Calculated properties

We ran PET-OMat-S (machine-learned potential) on tetragonal Nb2MoSi (space group P4_2/mmc) and found that its volume is 16.1 Å³ per atom.
When Y4Ag (space group I4/mmm) is calculated with WC, the density of states within about 0.4 eV of the Fermi level is 1.470 states/eV per atom.
We ran LDA+U on Cd at the Li position (site 2 of 2) in monoclinic Li2ScRhO4 (space group P2/m) (1 in 8) (remark: doubtful) and found that its net spin moment of the cell is 0.011 μB and its largest spin moment on one atom is 0.002 μB.
We ran r2SCAN on monoclinic Y3Zn2Ga (space group C2/m) and found that its elastic Debye temperature is 308.9 K.
We ran r²SCAN+D3(BJ) on Bi at the Ti position in monoclinic TiS3 (space group P2_1/m) (1 in 8) and found that its largest spin moment on one atom is 0.089 μB.
When monoclinic GaAlBAs2P (space group C2) is calculated with PET-OMAD-S (machine-learned potential), the bulk modulus is 88 GPa.
We ran HSE06 on Si at the Ga position in triclinic ordered In0.75Ga0.25P0.5Sb0.5 (space group P1) (1 in 4) and found that its calculated gap between filled and empty levels is 0.000 eV.
When a (010) slab of monoclinic ordered Cd0.8Zn0.2S0.6Se0.4 (space group Cm) (4.1 Å film) is calculated with HSE03, the electron affinity is 3.50 eV.